Computed values

| Formula | Method | Shortest I-Rh distance (adsorbate I, surface Rh) [angstrom] | d_C–H of the adsorbed species [angstrom] | d_C–I of the adsorbed species [angstrom] |
|---|---|---|---|---|
| Rh(111) with adsorbed CH₃I | rev-vdW-DF2 | 2.65 | 1.09 | 2.24 |